DFT results

DFT (r2SCAN) run on W2Ni3B (space group P63/mmc), no spin finished: computed band gap = 0.00 eV
r²SCAN+D3 run on CdH2O2 (space group Pmn21) finished: net moment = 0.00 μB per atom
r²SCAN+rVV10 run on BeCO3 (space group R3c) finished: density = 2.36 g/cm³, energy above competing phases = 143 meV/atom, cohesive energy = 5.98 eV/atom
DFT (r2SCAN) run on ZnZr3 (space group Pm-3m) finished: energy of formation = -0.13 eV per atom
HSE06+D3 run on As2Hg5 (space group I213) finished: energy of formation = 0.14 eV per atom
DFT (r2SCAN) run on SrCa(CO3)2 (space group P-1) finished: shear modulus = 27 GPa, Young's modulus = 71 GPa
DFT-PBE run on FTl (space group Cmcm) finished: density = 7.08 g/cm³, energy above competing phases = 6 meV/atom, cohesive energy = 3.31 eV/atom [experiment: FTl (Pbcm): density = 8.2 g/cm³, cohesive energy = 582 kJ/mol (heats of formation)]
DFT (r2SCAN) run on C2GdRu6U (space group Fm-3m) finished: net moment = 0.78 μB per atom
hybrid DFT (HSE06) run on Ag2I6Te (space group Cc) finished: computed band gap = 1.98 eV
hybrid DFT (HSE06) run on Li5CaMgBi3 (space group Cm) finished: energy of formation = -0.64 eV per atom
DFT-PBE run on Sc2Si4V3 (space group P21/c) finished: energy of formation = -0.75 eV per atom
hybrid DFT (HSE06) run on CsTlF3 (space group Fm-3m) finished: computed least direct gap = 3.90 eV